Compound  Symmetry  Theory  Result
orthorhombic AuCoIn₄Sr₂  Amm2  MACE-MPA-0 (machine-learned potential)  lowest optical phonon at the zone centre (negative if imaginary) 54.05 cm⁻¹
rhombohedral Mg₂O₆TaY  R3  DFT (PBEsol)  lowest optical phonon at the zone centre (negative if imaginary) 161.7 cm⁻¹; mean electronic relative permittivity 4.162; long-wavelength refractive index (mean over directions) 2.040; birefringence (extraordinary less ordinary index) -0.036